Simulation summary

## PbBiFeS₄ (Imm2, no. 44)
r²SCAN results
density: 5.98 g/cm³
decomposition energy ΔE_d (compound minus competing phases): 60 meV/atom
cohesive energy (E_coh): 3.56 eV atom⁻¹

## GdPdAl3 (I4mm)
r²SCAN results
atomic volume: 19.2 Å³ per atom

## Cs2NaUCl6 (Fm-3m)
r2SCAN+rVV10 results
G: 12 GPa
Young's modulus: 32 GPa

## Li₃SbSe₃ (P6₃, no. 173)
PBE results
G: 7.5 GPa
Young's modulus: 19 GPa